DFT results

bare W(110), reaction [C4H10N]* + MoCl5 → Cl* + [C4H10N]MoCl4* at a full inhibitor layer of butylamine (bound by BuNH2 → C4H10N* + ½ H2; 6.1 per nm²), less one molecule per cell,, 1.48 nm² cell, gas at 10 Pa | transition-state theory on r2SCAN+rVV10 (remark: not checked against measurements; from a constrained structure, not a true saddle; the rate leaves out the wait in a deeper state, so may be far too fast; the top may be a constrained point on the way into the layer; with estimated vibrations) | base-10 logarithm of the reverse rate coefficient in s⁻¹ at 400 °C: -3.0 | log10 of the fraction of impinging molecules that react at 400 °C: 0.0